DFT results

Task: estimate the hybrid DFT (HSE06) result for cobalt pyrophosphate (P-1, #2).
Answer: computed least direct gap 4.95 eV

Task: estimate the hybrid DFT (HSE06) result for cubic double perovskite barium bismuthate.
Answer: computed least direct gap 1.69 eV, computed band gap with spin-orbit coupling 0.26 eV and computed least direct gap with spin-orbit coupling 1.63 eV

Q: What does hybrid DFT (HSE06) give for C8H12CdCl2N6O6 (P-1, #2)?
A: The computed least direct gap is 4.05 eV and the computed band gap with spin-orbit coupling is 4.01 eV.

Q: What does hybrid DFT (HSE06) give for Fe4(C2O4)(PO4)2·2H2O (P21/c)?
A: The computed least direct gap is 2.90 eV.

Task: estimate the hybrid DFT (HSE06) result for In2UI4Cl2 (C2/m, #12).
Answer: computed least direct gap 2.43 eV

Task: estimate the r²SCAN+rVV10 result for KTl2ScCl6 (potassium thallium scandium chloride) (R-3, #148).
Answer: computed least direct gap 4.09 eV and computed band gap with spin-orbit coupling 3.97 eV

Task: estimate the hybrid DFT (HSE06) result for Cs3Rb2TlBr6 (cesium rubidium thallium bromide) (C2/m, #12).
Answer: computed least direct gap 4.76 eV, computed band gap with spin-orbit coupling 4.40 eV and computed least direct gap with spin-orbit coupling 4.48 eV

Task: estimate the hybrid DFT (HSE06) result for K4AuO4 (potassium gold oxide) (I4/m, #87).
Answer: computed least direct gap 1.02 eV